With r2SCAN+rVV10, we obtain for FeNiCuTe3 [P21/m] a states at the Fermi level of 0.49 per eV per atom. Calculations on PtPrSi [I41md] with r2SCAN meta-GGA yield a plasma frequency of 3.44 eV, a rms Fermi velocity of 3.82 ×10⁵ m/s, a resistivity times mean free path of 18.0 ×10⁻¹⁶ Ω m², a lowest plasma frequency of 3.30 eV, a highest plasma frequency of 3.51 eV and a resistivity times mean free path along best axis of 16.9 ×10⁻¹⁶ Ω m². With r2SCAN+rVV10, we obtain for ThK2Br4Cl2 [C2/m] a nearest neighbours (Th–Cl) of 2.67 Å, a nearest neighbours (Th–Br) of 2.84 Å and a nearest neighbours (K–Cl) of 3.11 Å. With r2SCAN+rVV10, we obtain for Rb2HfI4Br2 [I4/mmm] an electrons per atom (filled shells, Rb 4p) of 6.0, a band centre from the valence band top (filled shells, Rb 4p) of -10.21 eV, an electrons per atom (filled shells, Hf 5d) of 2.6, an electrons per atom (filled shells, I 5p) of 5.4, a band centre from the valence band top (filled shells, I 5p) of -1.48 eV and an electrons per atom (filled shells, Br 4p) of 5.4. Calculations on Al4Au3NiLa2 [P-4m2] with r2SCAN meta-GGA yield an absorption of a small sphere in water (400 to 700 nm) of 22 μm²/μm³ and an absorption of a small sphere in water (700 to 1350 nm) of 6.7 μm²/μm³. Calculations on Bi3ZrSr [Pbcm] with r2SCAN+rVV10 yield an electrons per atom (filled shells, Zr 4d) of 3.1, a band centre from the Fermi level (filled shells, Zr 4d) of -1.83 eV, an electrons per atom (filled shells, Bi 6s) of 1.8, a band centre from the Fermi level (filled shells, Bi 6s) of -10.66 eV, an electrons per atom (filled shells, Bi 6p) of 3.7 and a band centre from the Fermi level (filled shells, Bi 6p) of -2.17 eV. Calculations on C4H14Cl2N2Pd [P21/c] with r2SCAN+rVV10 yield an energy of formation of -0.31 eV per atom. With r2SCAN+rVV10, we obtain for UBaCsSe4 [Cmcm] a mean Bader basin volume (Cs) of 37.6 Å³, a mean Bader basin volume (Ba) of 32.0 Å³, a mean Bader basin volume (U) of 19.0 Å³ and a mean Bader basin volume (Se) of 39.4 Å³. Calculations on Cr3TlS5 [C2/m] with r2SCAN meta-GGA yield a bulk modulus of 58 GPa. Calculations on SnHgCu2TeSe3 [Cm] with r2SCAN+rVV10 yield an electrons per atom (filled shells, Sn 5p) of 2.1, an electrons per atom (filled shells, Te 5s) of 1.8, a band centre from the Fermi level (filled shells, Te 5s) of -11.85 eV, an electrons per atom (filled shells, Te 5p) of 4.6, a band centre from the Fermi level (filled shells, Te 5p) of -3.25 eV and an electrons per atom (filled shells, Se 4p) of 4.7. Calculations on V2FeNaO7 [C2] with r2SCAN+U yield a field gradient Vzz (V) of 4.09 ×10²¹ V/m², a field gradient's asymmetry (V) of 0.67, a quadrupole coupling size (V) of 5.14 MHz and a highest NQR line (V) of 1.05 MHz. With r2SCAN+U, we obtain for NiCuPbF6 [P-31c] a volume of 14.2 Å³ per atom.